First-principles data

We ran PW91 on the (111) surface of L12 Pt3Zn (Pm-3m) (6.7 Å film) and found that its workfunction is 5.22 eV.
When a (100)-oriented surface of IrCo6 (C2/m, No. 12) (12.4 Å film) is calculated with GGA-PBEsol, the workfunction is 4.79 eV.
We ran r²SCAN on a (100)-oriented surface of AlB2N2P (Imm2, No. 44) (3.8 Å film) (remark: doubtful) and found that its workfunction is 5.43 eV.
We ran LDA on a (110)-oriented surface of KNaAu2 (P4/mmm, No. 123) (10.7 Å film) and found that its workfunction is 3.16 eV.
We ran GGA-PBEsol on a (100)-oriented surface of AgAl4 (C2/m, No. 12) (8.2 Å film) and found that its workfunction is 4.18 eV.
We ran GGA-PBEsol on a film, in (110) orientation, of LaSe (lanthanum monoselenide) (about 8 Å thick, with Lu for the outermost La) and found that its workfunction is 3.39 eV.
When an atomically thin sheet of HfZrSe2Te2 (P2/m, No. 10) (1 layer) is calculated with r²SCAN, the workfunction is 5.04 eV.
We ran GGA-PBE on a (11-20)-oriented surface of CaGa2As2 (R-3m, No. 166) (6.1 Å film) (remark: doubtful) and found that its workfunction is 3.94 eV.
When a (11-20)-oriented surface of NbWCN (P3m1, No. 156) (4.4 Å film) is calculated with GGA-PBE, the workfunction is 4.12 eV.
We ran r2SCAN+SOC on an atomically thin sheet of MoReS4 (Pm, No. 6) (2 layers) and found that its workfunction is 4.59 eV.
When a (010)-oriented surface of NbW2 (Cmmm, No. 65) (6.8 Å film) is calculated with RPBE, the workfunction is 4.71 eV.
We ran LDA on a sheet of WSSe (R3m) (4 layers) (remark: doubtful) and found that its workfunction is 5.84 eV.
When the (10-11) surface of Ir4Cd (R-3m) (7.1 Å film) is calculated with GGA-PBEsol, the workfunction is 4.93 eV.
When an atomically thin sheet of CuSe (cupric selenide) (Pmmn, No. 59) (3 layers) is calculated with PBE+D3(BJ), the workfunction is 4.90 eV.
We ran RPBE on a (001)-oriented surface of rock-salt cadmium monoxide (7.1 Å film) (remark: doubtful) and found that its workfunction is 4.74 eV.
We ran GGA-PBEsol on a (100)-oriented surface of SrAgNiAs2 (I-4m2, No. 119) (6.4 Å film) and found that its workfunction is 3.87 eV.